DFT results

## SnGeSi₁₀ in No. 156, As(Si) center (site 9 of 10), 1 out of 40
r²SCAN results
substitution energy: 0.53 eV

## La₂Ni₃IrGe₄ in No. 35, In(Ge) center (next to 2 Ir and 2 Ni), 1 out of 12
rVV10 results
remark: doubtful: it includes the strain energy of another functional's geometry
substitution energy: 0.70 eV

## MoIr2Rh in Cmcm, Mn substituting for Rh, 1 in 8
vdW-DF-cx results
remark: doubtful: it includes the strain energy of another functional's geometry
substitution energy: -0.06 eV

## Ti₂Si₃ in No. 194, Zr(Ti) center, 1 out of 16
AM05 results
remark: doubtful: it includes the strain energy of another functional's geometry
substitution energy: -0.24 eV

## Ti₂CuAl₃ in No. 156, Au(Cu) center, 1 out of 4
DFT-LDA results
remark: doubtful: it includes the strain energy of another functional's geometry
substitution energy: -0.87 eV

## CdSnGeO₄ in No. 26, Si(Ge) center, 1 out of 4
GAM results
remark: doubtful: it includes the strain energy of another functional's geometry
substitution energy: -0.58 eV

## AuInSn in No. 8, Zn(In) center (site 2 of 4), 1 out of 12
DFT-LDA results
remark: doubtful: it includes the strain energy of another functional's geometry
substitution energy: 0.37 eV

## YAgS₂ in No. 10, Hg(Ag) center, 1 out of 8
r²SCAN results
remark: doubtful: it includes the strain energy of another functional's geometry
substitution energy: 1.00 eV

## Sn₃Te₂S₂ in No. 2, Bi(Te) center, 1 out of 10
r2SCAN+D3(BJ) results
remark: doubtful: it includes the strain energy of another functional's geometry
substitution energy: 0.71 eV

## Pd₉Ag₂Sn in No. 123, Cd(Sn) center, 1 out of 4
r²SCAN results
substitution energy: 0.72 eV

## InGaNAs in No. 26, Si(N) center, 1 out of 8
PBEsol+D3(BJ) results
remark: doubtful: it includes the strain energy of another functional's geometry
substitution energy: 2.08 eV

## TiNbRu₂ in No. 123, Ta(Nb) center, 1 out of 8
GGA-PBEsol results
substitution energy: -0.25 eV

## A15 V3Sb in Pm-3n, Ga substituting for Sb, 1 in 8
PET-OMat-S (machine-learned potential) results
substitution energy: 0.14 eV

## ordered Ga₀.₂₅Al₀.₇₅Sb in No. 156, Ge(Ga) center, 1 out of 4
PET-OMAD-S (machine-learned potential) results
substitution energy: 0.59 eV

## ZrS in No. 109, Mo(Zr) center, 1 out of 18
HSE results
substitution energy: 3.76 eV

## Zn₇Al in No. 187, Hg(Zn) center (site 3 of 3), 1 out of 21
GGA-PBEsol results
remark: doubtful: it relaxed to a cell whose proportions differ from the given one's by over 8%
substitution energy: 0.23 eV